First-principles data

With DFT (r2SCAN), we obtain for Fe7Ge4 (space group No. 166) a volume per atom of 13.0 A^3/atom.

With DFT (PBEsol), we obtain for NiGaGe (space group No. 166) a total magnetic moment per atom of 0.00 μ_B/atom.

With DFT (r2SCAN), we obtain for V4Al2CN (space group No. 164) a volume per atom of 11.7 A^3/atom.

With DD-RSH-CAM with spin-orbit coupling, we obtain for Li4Sr3CaGa3AlN8 (space group P-1) a computed energy gap of 3.77 eV.

With DFT (r2SCAN), we obtain for ScHfC (space group No. 62) a bulk modulus B of 127 GPa.

Calculations on the (010) surface of Sr2Ni2ScO4Cl2F (space group Cmcm) (against: Si) with band alignment (HSE06, as a correction to r2SCAN+rVV10) yield a HSE06 electron injection barrier from silicon at the most stable face of 2.92 eV, a HSE06 hole barrier Φh from Si at the lowest-energy surface of 0.27 eV and a HSE06 limiting injection barrier from Si of 0.27 eV.

Calculations on Sc2GaO (space group P63/mmc) with DFT (r2SCAN) yield a volume per atom of 15.3 A^3/atom.

Calculations on V2Si4O13 (space group C2) with r2SCAN+U yield an E_form of -2.75 eV per atom.

With hybrid DFT (HSE06), we obtain for Mg6Sc2O9 (space group No. 162) a computed energy gap of 6.04 eV.

Calculations on LiPt8Cu15 (space group No. 69) with DFT (r2SCAN) yield a bulk modulus B of 190 GPa.

With DFT (r2SCAN), we obtain for Li14UZr6N14 (space group P-3) a volumetric mass density of 4.96 g cm⁻³, a decomposition energy (negative if stable) of 10 meV/atom and a cohesive energy Ec of 4.96 eV per atom.

Calculations on Ti2SnO6 (space group No. 74) with r2SCAN+U yield a shear elastic modulus of 55 GPa and a Young's modulus of 149 GPa.

Calculations on Al3VO6 (space group R-3) with r2SCAN+U yield a volume per atom of 8.9 A^3/atom.

Calculations on In2(CN2)3 (space group No. 167) with DFT (r2SCAN) yield an E_form of -0.04 eV per atom.

Calculations on PdTi11O24 (space group C222) with hybrid DFT (HSE06) yield an E_form of -2.94 eV per atom.

With DFT (r2SCAN), we obtain for NbMo3Co4Si4 (space group No. 6) a shear elastic modulus of 126 GPa and a Young's modulus of 322 GPa.